## Ni2Pt3 (P-1)
DFT (r2SCAN) results
elastic modulus (E): 224 GPa

## Ba19Se21 (P-1, triclinic)
r2SCAN+rVV10 results
elastic modulus (E): 52 GPa